First-principles data

Compound & System & Functional & Remark & Ionization energy from the bulk VBM averaged over both surfaces [eV] \\
\hline
isolated slab with 8 metal-atom layers built from bulk non-polar Pbcn ZrO2 in the (101) orientation & indexed on a 5.0 × 5.6 × 5.2 Å cell, with 3 H2O taken up on each face per 41 Å² cell & one-shot HSE06 on r2SCAN+rVV10 orbitals and geometries & this method missed its lab check; the Pbcn crystal isn't quite a minimum; sensitive to the arrangement of H; the k-mesh can miss a band edge & 7.36 \\